Calculated properties

When an unsupported nanowire of diameter 0.61 nm with its axis along [111], made of tungsten (No. 229) (competing magnetic solution, moments as large as 0.12 μB adding up to 0.27 μB over the 5-atom periodic cell) is calculated with DFT (r2SCAN), the energy per 5-atom cell relative to the nonmagnetic state is 0.001 eV.